Crystal, Space group, System, Functional, Volume [Å3/atom]
carbon ditelluride, R-3c, at a pressure of 1 GPa, rVV10, 31